formula; space group; system; functional; remark; energy of substitution [eV]
rhombohedral KNa2Cu3P2; R-3m; Pd substituting for Cu, 1-in-12 replacement; HSE06; doubtful: it includes the strain energy of another functional's geometry; 0.11